DFT results

zirconium(IV) sulfide, 2D sheet, in-plane strain: -1.5%, biaxial | WC | theoretical minimum vertical band gap: 1.109 eV
orthorhombic SnGeO4 in Cmmm, -0.5% equibiaxial strain in (001) | PBE0@PBE | theoretical minimum vertical band gap: 3.552 eV